Calculated properties

Q: What does DD-PBE0 on HSE06 geometries give for the (Sn$_{Si}$ + Va$_{Si}$) complex in Si-I (charge -1, spin 1/2, about C2h symmetry, nucleus: Si with 4 Si at 2.36 to 2.39 Å, 3.93 Å from the atom with the most spin, mean of 4 alike) (remark: sensitive to the k-mesh)?
A: The Voronoi spin population of the atom is 0.011 electrons.

Task: estimate the r²SCAN on HSE06 geometries result for a P$_{Si}$ center in alpha-quartz SiO$_{2}$ (charge 0, spin 1/2, about C2 symmetry, nucleus: Si with 4 O at 1.60 to 1.63 Å, 3.06 Å from the atom with the most spin, mean of 2 alike) (remark: this charge is never the stable one).
Answer: Voronoi spin population of the atom 0.001 electrons

Q: What does HSE06 give for the (Si$_{C}$ + H$_{i}$) complex in 4H-SiC (P6$_{3}$mc, hexagonal) (4H polytype, charge 0, spin 1/2, on the hexagonal site of C, about Cs symmetry, nucleus: Si with 3 C at 1.87 Å and 1 Si at 2.15 Å, 2.5 Å from the atom with the most spin, mean of 2 alike) (remark: this charge is never the stable one)?
A: The Voronoi spin population of the atom is 0.015 electrons, the site-projected net spin of s character (PAW sphere) is 0.004 electrons and the spin-up minus spin-down p occupation in the atom's PAW sphere is 0.007 electrons.

Task: estimate the DD-PBE0 on HSE06 geometries result for the (Si$_{N}$ + Va$_{N}$) complex in β-Si$_{3}$N$_{4}$ (P6$_{3}$/m, hexagonal) (charge +1, spin 1/2, on the N site with 3 Si at a mean 1.73 Å and the N site with 3 Si at a mean 1.74 Å, about C1 symmetry, nucleus: Si with 3 N at 1.73 to 1.74 Å, 3.02 Å from the atom with the most spin).
Answer: Voronoi spin population of the atom 0.205 electrons

Task: estimate the r²SCAN on HSE06 geometries result for an Al$_{Hf}$ center in ferroelectric orthorhombic HfO$_{2}$ (charge 0, spin 1/2, about C1 symmetry, nucleus: Hf with 7 O at 2.01 to 2.36 Å, 2.36 Å from the atom with the most spin) (remark: a lower, rearranged state exists; the electron may be partly the host's own).
Answer: Voronoi spin population of the atom -0.007 electrons

Q: What does DD-PBE0 on HSE06 geometries give for the (B$_{Ge}$ + Va$_{Si}$) complex in zinc-blende SiGe (F$\bar{4}$3m, cubic) (an ordered alloy, charge -1, spin 1, about C3v symmetry, nucleus: Si with 4 Ge at 2.40 to 2.42 Å, 2.42 Å from the atom with the most spin, mean of 3 alike) (remark: the ground state is unsure)?
A: The Voronoi spin population of the atom is 0.030 electrons.

Task: estimate the HSE06 result for a C$_{La}$ center in A-La$_{2}$O$_{3}$ (charge +3, spin 1, about C1 symmetry, nucleus: La with 7 O at 2.32 to 2.70 Å, 2.7 Å from the atom with the most spin) (remark: a lower, rearranged state exists; not fully relaxed).
Answer: Voronoi spin population of the atom 0.012 electrons, site-projected net spin of s character (PAW sphere) 0.001 electrons, spin-up minus spin-down p occupation in the atom's PAW sphere 0.010 electrons, d-projected spin magnetization within the atom's PAW sphere -0.002 electrons and f component of the site's PAW-sphere spin magnetisation 0.002 electrons

Q: What does PBEsol on HSE06 geometries give for a Mn$_{Ga}$ center in InGaZnO$_{4}$ (P2/m, monoclinic) (Ga and Zn ordered in rows, charge +2, spin 1, about Cs symmetry, nucleus: Mn with 5 O at 1.67 to 2.09 Å, part of the defect and with the most spin)?
A: The Voronoi spin population of the atom is 1.709 electrons.